First-principles data

## Ca10As2S7 (Cmc2_1, No. 36), neutral vacant S site (Va_S), S-rich
DFT (r2SCAN) results
defect formation energy: 5.26 eV

## OsRuEr4 (C2/c, No. 15), neutral vacant Os site (Va_Os), Os-rich
DFT (r2SCAN) results
defect formation energy: 1.42 eV

## La3Ir3O11 (Pn-3), neutral O vacancy, O-rich
DFT (r2SCAN) results
defect formation energy: 2.79 eV

## Ta3GaAg3KO12 (R-3, No. 148), neutral vacant O site (Va_O), O-rich
DFT (r2SCAN) results
defect formation energy: 1.19 eV

## orthorhombic lanthanum indium oxide, neutral vacant O site (Va_O), O-rich
DFT (r2SCAN) results
defect formation energy: 4.96 eV

## In5TlMg2Si2As2P8 (P-42_1m, No. 113), neutral vacant Mg site (Va_Mg), Mg-rich
DFT (r2SCAN) results
defect formation energy: 4.00 eV

## Na2TlInS4 (P2/m), neutral In vacancy, In-rich
DFT (r2SCAN) results
defect formation energy: 4.26 eV

## VCuTl2Se4 (Fddd, No. 70), neutral vacant Cu site (Va_Cu), Cu-rich
r²SCAN+rVV10 results
defect formation energy: 1.37 eV

## BePbAg2S4 (I-4, No. 82), neutral vacant Ag site (Va_Ag), Ag-rich
r²SCAN+rVV10 results
defect formation energy: 1.08 eV

## pyrochlore-type lanthanum zirconium oxide, neutral vacant O site (Va_O), O-rich
DFT (r2SCAN) results
defect formation energy: 6.60 eV

## Cs9K3Mn2W4O24 (P-1), neutral O vacancy, O-rich
r²SCAN+U results
defect formation energy: 1.76 eV

## CoBaN (Pnma, No. 62), neutral vacant N site (Va_N), N-rich
DFT (r2SCAN) results
defect formation energy: 2.88 eV

## Sn7PbSr8K8HCl38F (P1, No. 1), neutral vacant Sn site (Va_Sn), Sn-rich
DFT (r2SCAN) results
defect formation energy: -0.03 eV

## Ni3ZnN (Pm-3m), neutral N vacancy, N-rich
DFT (r2SCAN) results
defect formation energy: 0.52 eV

## SrPd5 (P6/mmm), neutral Pd vacancy, Pd-rich
DFT (r2SCAN) results
defect formation energy: 0.88 eV

## Sc2Hf3N6 (C2/m), neutral N vacancy, N-rich
DFT (r2SCAN) results
defect formation energy: 3.21 eV

## Lu8O11 (Cc, No. 9), neutral vacant Lu site (Va_Lu), Lu-rich
DFT (r2SCAN) results
defect formation energy: 4.33 eV

## Ta8Ir8Sr15NaO48 (P1, No. 1), neutral vacant O site (Va_O), O-rich
DFT (r2SCAN) results
defect formation energy: 3.66 eV

## Nb38TaO40 (P1, No. 1), neutral vacant O site (Va_O), O-rich
DFT (r2SCAN) results
defect formation energy: 1.22 eV

## Ag3Mg2La3LiAs6 (Cm, No. 8), neutral vacant La site (Va_La), La-rich
DFT (r2SCAN) results
defect formation energy: 6.73 eV

## Pt3ThLi2 (P6/mmm, No. 191), neutral vacant Pt site (Va_Pt), Pt-rich
DFT (r2SCAN) results
defect formation energy: 2.73 eV

## Ga2VO8As (Amm2, No. 38), neutral vacant O site (Va_O), O-rich
DFT (r2SCAN) results
defect formation energy: 2.15 eV

## Sm5Sr16K3SbAsS22 (P1, No. 1), neutral vacant S site (Va_S), S-rich
r²SCAN+rVV10 results
defect formation energy: 5.14 eV

## Zn7Cd3Cl16 (P-1, No. 2), neutral vacant Cd site (Va_Cd), Cd-rich
r²SCAN+rVV10 results
defect formation energy: 0.40 eV

## Bi2Ba4Te (I-42d, No. 122), neutral vacant Te site (Va_Te), Te-rich
r²SCAN+rVV10 results
defect formation energy: 4.66 eV

## ScH2I (P2_1/c, No. 14), neutral vacant Sc site (Va_Sc), Sc-rich
DFT (r2SCAN) results
defect formation energy: 5.17 eV

## Sn4Ag4La3 (Immm, No. 71), neutral vacant La site (Va_La), La-rich
DFT (r2SCAN) results
defect formation energy: 3.99 eV

## InCaN (Pmma, No. 51), neutral vacant N site (Va_N), N-rich
DFT (r2SCAN) results
defect formation energy: -0.35 eV

## FeAlAs2O8 (C2, No. 5), neutral vacant O site (Va_O), O-rich
r²SCAN+U results
defect formation energy: 2.89 eV

## Ag7HgAsO8STe2 (P2_1, No. 4), neutral vacant Ag site (Va_Ag), Ag-rich
DFT (r2SCAN) results
defect formation energy: 0.97 eV

## Pa2O4F (R-3m, No. 166), neutral vacant O site (Va_O), O-rich
DFT (r2SCAN) results
defect formation energy: 5.71 eV

## MoSe2 (R3m), neutral Se vacancy, Se-rich
HSE06+D3 results
defect formation energy: 3.32 eV